ZnAgCuBr$_4$ in P1, P1 order with 50% unlike pairs by DFT-r2SCAN -> energy relative to the ordered P222 structure 15.50 meV atom⁻¹